compound & space group & system & method & remark & result \\
\hline
Y2NiTiO6 & P21/c & T = 300 K & r²SCAN+U & - & lattice contribution to the thermal conductivity parallel to a 5.3 W/m-K; lattice thermal conductivity along [010] 5.3 W/m-K; κ_lat (c axis) 5.2 W/m-K \\
TbCl2F & C2/c & - & r²SCAN & 4f levels left out & calculated band gap 5.40 eV \\
ordered Sr0.75Ca0.25Te & Cmmm & - & r²SCAN+rVV10 & - & first-neighbor distance r(Ca–Te) 3.24 Å; first-neighbor distance r(Sr–Te) 3.30 Å \\
Ba2LaAg5Se6 & C2/m & - & r²SCAN+rVV10 & - & formation enthalpy -1.21 eV per atom \\
CaIr2Ge2 & I4/mmm & - & r²SCAN & - & coefficient of thermal expansion (CTE) in the a direction at 300 K 7.1 ×10⁻⁶ K⁻¹; b-axis CTE at 300 K 7.1 ×10⁻⁶ K⁻¹; coefficient of thermal expansion (CTE) in the c direction at 300 K 14.3 ×10⁻⁶ K⁻¹ \\
CaSeO3 & P21/c & - & r²SCAN & - & vibrational Helmholtz free energy at 50 K 64 meV per atom; vibrational Helmholtz free energy at 100 K 62 meV per atom; vibrational Helmholtz free energy at 200 K 51 meV per atom; vibrational Helmholtz free energy at 298 K 32 meV per atom; vibrational Helmholtz free energy at 600 K -61 meV per atom; vibrational Helmholtz free energy at 1000 K -241 meV per atom \\
Ba3Bi2O8 & R-3m & electrons & HSE06 with spin–orbit coupling & - & thermopower at 900 K for a doping level of 1e+18 cm⁻³ -520 uV/K; thermopower at 900 K for a doping level of 1e+19 cm⁻³ -324 uV/K; thermopower at 900 K for a doping level of 1e+20 cm⁻³ -147 uV/K \\
YPS & Pnma & - & r²SCAN & - & √⟨u_a²⟩ of Y at 298 K 0.071 Å; root-mean-square displacement of yttrium atoms along b at 298 K 0.070 Å; Y c-axis RMS displacement at 298 K 0.082 Å; √⟨u_a²⟩ of P at 298 K 0.084 Å; root-mean-square displacement of phosphorus atoms along b at 298 K 0.082 Å; P c-axis RMS displacement at 298 K 0.081 Å \\